DFT results

Task: estimate the DFT (r2SCAN) result for Rb3V5O14 [P31m].
Answer: formation energy per atom -2.5 eV/atom

Q: What does DFT (r2SCAN) give for ZrIrZn [Cmcm]?
A: The formation energy per atom is -0.8 eV/atom.

Task: estimate the DFT (r2SCAN) result for Ca2AgSn2 [C2/m].
Answer: formation energy per atom -0.6 eV/atom

Task: estimate the r²SCAN+rVV10 result for CaGaGe [P63/mmc].
Answer: formation energy per atom -0.6 eV/atom

Q: What does DFT (r2SCAN) give for Sc3Se4 [I4/mmm]?
A: The formation energy per atom is -1.9 eV/atom.

Task: estimate the r²SCANh result for Ca16HfGe15O48 [P-1].
Answer: formation energy per atom -2.6 eV/atom

Q: What does DFT (r2SCAN) give for Y5N [R-3m]?
A: The formation energy per atom is -0.6 eV/atom.

Task: estimate the hybrid DFT (HSE06) result for ScSbO4 [P21/c].
Answer: formation energy per atom -2.4 eV/atom

Q: What does DFT (r2SCAN) give for Na4CrO4 [P-1]?
A: The formation energy per atom is -1.9 eV/atom.

Task: estimate the DFT (r2SCAN) result for AgPtPS2 [Cmc21].
Answer: formation energy per atom -0.4 eV/atom

Task: estimate the DFT (r2SCAN) result for Li2Sn [Cmcm].
Answer: formation energy per atom -0.4 eV/atom

Q: What does r²SCANh give for Ba4Zr3TiO12 [I4mm]?
A: The formation energy per atom is -3.6 eV/atom.

Q: What does DFT (r2SCAN) give for ZrFe4Si2 [P42/mnm] (spin-restricted)?
A: The formation energy per atom is -0.2 eV/atom.

Q: What does DFT (r2SCAN) give for K3AgSn3Se8 [P4/nbm]?
A: The formation energy per atom is -0.8 eV/atom.

Q: What does DFT (r2SCAN) give for RuGa3 [P42/mnm]?
A: The formation energy per atom is -0.4 eV/atom.

Task: estimate the DFT (r2SCAN) result for Y2Ge2O7 [P21/c].
Answer: formation energy per atom -2.8 eV/atom

Task: estimate the DFT (r2SCAN) result for TiTa3Co2 [Fmm2].
Answer: formation energy per atom -0.2 eV/atom

Q: What does DFT (r2SCAN) give for Lu2NiAg [P4/mmm]?
A: The formation energy per atom is -0.4 eV/atom.

Q: What does DFT (r2SCAN) give for Pr2HgSi2 [P4/mbm]?
A: The formation energy per atom is -0.7 eV/atom.

Task: estimate the r²SCAN+rVV10 result for CuAlTeSe [Cc].
Answer: formation energy per atom -0.6 eV/atom

Task: estimate the DFT (r2SCAN) result for CaSc5Pd6 [P4/mmm].
Answer: formation energy per atom -0.9 eV/atom

Q: What does r²SCANh give for Zn8ScIn8Al7O32 [Fmm2]?
A: The formation energy per atom is -2.3 eV/atom.

Q: What does DFT (r2SCAN) give for 2H-LiTaS2?
A: The formation energy per atom is -1.5 eV/atom.

Q: What does HSE06+D3 give for Bi3AsTe6 [P21/m]?
A: The formation energy per atom is -0.1 eV/atom.